Compound  Space group  System  Theory  Remark  Compressive Cauchy stress at a compressive strain of 30% [GPa]
WSi2  I4/mmm  C11b structure, uniaxial compression along [001], all other stress components relaxed  RPBE  past the first instability in r2SCAN  435.9